Simulation summary

| formula | case | functional | remark | +1/0 CTL with respect to the VBM of Si [eV] | 0/-1 CTL with respect to the VBM of Si [eV] |
|---|---|---|---|---|---|
| nitrided SiO2 on Si(110) | Si dangling bond (backed by three Si, a centre of the Pb family) near the interface, 1.0 Å into the Si from interface 2 | HISS | one site in one model; the same calculation in HSE06 failed its lab check | 0.14 | 1.25 |